DFT results

[rev-vdW-DF2 on r2SCAN+rVV10 geometries] H/1H-WS2 (one H atom, free-standing monolayer, one top-side V_S) (remark: r2SCAN+rVV10 missed the one such barrier measured; partly strain, at r2SCAN+rVV10's lattice constant): energy relative to an adatom on the pristine sheet (at the transition state for passing through) = 0.29 eV
[RPBE on r2SCAN+rVV10 geometries] Nb/1T-HfSe2 monolayer with one upper-face Se monovacancy (one Nb atom, no substrate) (remark: the same calculation in r2SCAN+rVV10 missed its lab check; may not be converged): energy relative to an adatom on the pristine sheet (at the transition state for passing through) = 1.68 eV
[r2SCAN+rVV10] one Li atom on suspended graphene with a C mono-vacancy under 2% tensile biaxial strain (remark: this method missed its lab check): energy relative to an adatom on the pristine sheet (at its deepest site) = -1.47 eV, energy relative to an adatom on the pristine sheet (at the transition state for passing through) = 0.92 eV